Computed values

Compound; Theory; Remark; Substitution energy (Co taken from ferromagnetic solid Co, N returned to gaseous NH3 minus 3/2 H2) [eV]
Co substituting for one N atom 4.3 Å below the (100) surface of TiN; BEEF-vdW on rescaled rev-vdW-DF2 geometries; "the same calculation in rev-vdW-DF2 missed its lab check on pure metals; a lower state may have been missed; a lower magnetic state may have been missed"; 4.66